Simulation summary

* As2CaMnRh in No. 119: DFT (r2SCAN) (remark: metallic, and in good metals electrons carry most of the heat) bulk-to-shear modulus ratio 2.79, longitudinal sound velocity vL 4.14 km s⁻¹, S-wave velocity VS 2.04 km s⁻¹, average sound velocity 2.29 km s⁻¹, Debye temperature 257 K, κL,min 0.65 W/m-K
* Ca(BF4)2 in C2/m: DFT (r2SCAN) distance to the convex hull 37 meV per atom, cohesive energy per atom 5.38 eV per atom, calculated density 2.51 g/cm³
* Ac2BaN5Np in No. 71: DFT (r2SCAN) effective mass of electrons 7.50 m_e
* CdLiO4P in No. 62: r2SCAN+SOC VB spin splitting 0.00 meV, coefficient α of the SOC-induced valence-band spin splitting 0.00 eV Å, SOC-induced conduction-band spin splitting 0.00 meV, spin-splitting coefficient αCB 0.00 eV Å